According to HSE06, La incorporated on the Hf sublattice adjacent to an interstitial Li atom in baddeleyite-type hafnium dioxide (charge +1, spin 1/2, about C1 symmetry, nucleus: O with 1 O at 2.13 Å and 4 Hf at 2.18 to 2.73 Å, with the most spin) has a net p spin on the atom (in its PAW sphere) of 0.501 electrons. According to r2SCAN+rVV10, a loss peak (mostly the O-H stretch of weakly hydrogen-bonded OH bonded to Si) in the infrared difference spectrum (after less before, reacting groups only, field normal to the surface, 20 cm-1 line width) of the step Hf-O-H* + SiMe3(NMe2) → Hf-O-SiMe3* + HNMe2 (earlier: HfCl4 binds at O-H and loses Cl as HCl, then H2O replaces the grafted group's Cl with OH, releasing HCl (three times)) on SiO$_{2}$(101) (α-cristobalite, 4.9 single silanols/nm²) (in-plane cell area of 1.6 nm²) (remark: such values missed their lab check in r2SCAN+rVV10; the product may have lower forms) has a harmonic wavenumber of 3687 cm-1. At the HSE06 level, Cl incorporated on the O sublattice adjacent to Y incorporated on the Zr sublattice in monoclinic zirconium oxide (charge +1, spin 1/2, on the O site with 3 Zr at a mean 2.09 Å, about C1 symmetry, nucleus: O with 3 Zr at 2.04 to 2.18 Å, 2.65 Å from the atom with the most spin) (remark: this charge is never the stable one) shows a principal ¹⁷O hyperfine value (smallest in size) of -0.20 MHz, a principal ¹⁷O hyperfine value (middle in size) of -0.48 MHz, a principal ¹⁷O hyperfine value (largest in size) of -24.9 MHz and a core-polarization part of the isotropic ¹⁷O hyperfine coupling of 6.82 MHz. According to DD-r2SCAN, Ca incorporated on the Ga sublattice adjacent to Ge incorporated on the Ga sublattice in monoclinic gallia (most stable geometry for each charge state) (remark: the supercell may bias an open shell's anisotropy; not checked against measurements) has a slope of the formation energy with tensile biaxial strain in the (001) plane (charge +1, Fermi level at the valence band top) of -226 meV/% and a slope of the formation energy with tensile strain under uniaxial stress along [100] (charge +1, Fermi level at the valence band top) of -53 meV/%. At the rev-vdW-DF2 level, CHCHCCHO on Rh(100) shows a net Bader charge on the adsorbate of -0.76 e, a work function change on adsorption (one adsorbate per 1.16 nm²) of -0.46 eV and a highest harmonic wavenumber of the adsorbate of 2992 cm-1. According to PBEsol on rescaled r2SCAN geometries, cleavage fracture on a (100) plane decorated with W_Mo substitutional defects in molybdenum (Mo) (No. 229) (2.52 W atoms/nm² (1 per 4 primitive surface cells), charge-neutral supercell, cleaved between atomic layers 1.58 Å apart) (remark: the same calculation in r2SCAN missed its lab check; may be of another magnetic state) has a change in the relaxed work of separation per W atom (its segregation energy from the crystal to the new surface, negative if it embrittles) of 0.40 eV and a relative change in the relaxed work of separation (from the pure crystal's) of 2.3 %. According to r2SCAN+rVV10//rev-vdW-DF2, the reaction Ru(EtCp)2* + O* → Ru(cyclo[C(CH2CH3)CCHCHCH])(EtCp)* + OH* on Ru(10-15) precovered with 5.9 O per nm² (1.69 nm² cell) (remark: the same calculation in rev-vdW-DF2 missed its lab check on clean surfaces' barriers; the search may have missed a lower arrangement of the layer; the clean surface's cell may differ in width) has an energy of the transition state less that on the clean surface, both relative to the gas of 2.17 eV. According to rev-vdW-DF2, the band of the rock of CH3 bonded to Si (the highest in wavenumber of 3 such; 3 modes per cell) at the reacting site after the step O-H* + SiMe3(NMe2) → O-SiMe3* + HNMe2 on Si$_{0.5}$Ge$_{0.5}$(100), with OH on each dimer's Si and H on its Ge, on alternate sides of the row (in-plane cell area of 1.2 nm²) (remark: not checked against measurements; one random arrangement of the alloy; the product may have lower forms) has an infrared intensity (per cell, field normal to the surface) of 54 km/mol.